First-principles data

[vdW-DF-C09] Ca3Au8Si3 [P-1, no. 2]: N(E) within ~0.4 eV of EF = 0.356 states/eV per atom
[vdW-DF3-opt1] Sn7Si9 [Pmm2], Bi substituting for Sn (site 6 of 7), 1 in 14 (remark: doubtful: it includes the strain energy of another functional's geometry): substitution energy = 0.90 eV
[HISS] Cs2RbMnO4(100) surface [Imm2, no. 44], 15.7 Å film: E_vac − E_CBM = 1.51 eV
[HSE12] LaCoPdP2(110) surface [P4/nmm, no. 129], 4.1 Å film (remark: doubtful: it includes the strain energy of another functional's geometry): surface formation energy = 1.33 J m⁻²